Calculated properties

[r2SCAN+D3(BJ)] ErSeBr (Pmmn) (remark: not the ground state; doubtful): hole effective mass (harmonic mean over directions) = 0.592 mₑ